{"formula": "NbCr4Ga", "sg": "F-43m, #216", "xc": "r2SCAN+rVV10", "density of states within about 0.4 eV of the Fermi level [states/eV per atom]": 0.568}
{"formula": "Ti2Ge", "sg": "P-62m, #189", "case": "(10-10) facet, 6.0 Å slab", "xc": "r2SCAN+SOC", "work function [eV]": 4.07}